Calculated properties

When neutral H at an interstitial site (H<sub>i</sub>) in Sn<sub>2</sub>Ge<sub>5</sub>C (Pm) (supercell size: 32 atoms, reference: pure elements) is calculated with PBEsol (remark: doubtful: a reported test of magnetic order or of stability may not show what is said of it), the defect formation energy is -0.4 eV. When the (110) facet of FeB-type ZrSi (film thickness 6.6 Å) is calculated with LDA (remark: doubtful: it includes the strain energy of another functional's geometry), the surface energy is 2.2 J/m². We ran PBEsol+DMFT on the (010) facet of K<sub>2</sub>VCl<sub>3</sub>F (Immm) (film thickness 12.2 Å) (remark: not the ground state) and found that its largest lasting moment of a d shell in the paramagnet is 2.969 μB and its largest instantaneous moment of a d shell is 3.021 μB. We ran r2SCAN on the (110) facet of MgAgCuIn (F-43m) (film thickness 6.9 Å) (remark: doubtful: the cells may differ in a second way, such as a distortion that only some of them made, so their differences needn't come from the stated change) and found that its work function is 4.3 eV.